Task: estimate the HSE06 hybrid DFT result for N on C's site with added H near the interface of nitrided SiO2 on the polar faces of 4H-SiC (3.8 Å into the 4H-SiC from interface 1, the Si face, (0001), of 4H-SiC against nitrided SiO2) (remark: one site in one model; its depth differs with its charge; this method missed its lab check).
Answer: transition level above valence band of 4H-SiC (+2/0) 1.44 eV